Simulation summary

an isolated pair of neutral C and W atoms, lowest electronic state found, the interaction energy over the bare nuclei's repulsion by scalar-relativistic r²SCAN (remark: not checked against measurements; lacks spin-orbit coupling, which matters here) -> screening function at an interatomic distance of 0.8 Å 0.0154, screening function at an interatomic distance of 0.9 Å 0.00984, screening function at an interatomic distance of 1 Å 0.00612, screening function at an interatomic distance of 1.1 Å 0.00356, screening function at an interatomic distance of 1.2 Å 0.00178, screening function at an interatomic distance of 1.3 Å 0.000521